spinel CdIn2O4 [Fd-3m], biaxial ε∥ = +1.5%, (001) plane
functional: HSE06@PBE
calculated minimum direct energy gap: 2.466 eV